Computed values

At the DFT-LDA level, CaGeO3 (calcium metagermanate) (space group #15) shows a computed minimum direct band gap of 3.199 eV.
At the MS0 level, the (110) surface of AgInHfS3 (space group Cmcm) (3.5 Å film) shows a computed minimum direct band gap of 0.252 eV.
According to hybrid DFT (HSE06), the (010) surface plane of Ba2Bi2Ge (space group #12) (6.9 Å film) has a computed minimum direct band gap of 0.555 eV.
According to hybrid DFT (HSE06), the (010) surface plane of BeSeTe3Zn3 (space group #8) (4.1 Å film) has a computed minimum direct band gap of 3.800 eV.
At the hybrid DFT (HSE06) level, the (010) surface of SrCuBiS3 (space group P21/m) (3.9 Å film) shows a computed minimum direct band gap of 2.479 eV.
According to r2SCAN+D3(BJ), the (010) surface plane of Ag4Se4Si (space group #8) (8.8 Å film) has a computed minimum direct band gap of 0.736 eV.
According to HISS, the (10-11) surface plane of Bi2O6U (space group #164) (9.5 Å film) has a computed minimum direct band gap of 3.734 eV.
According to HSEsol, BaSe3Si (space group #12) has a computed minimum direct band gap of 3.255 eV.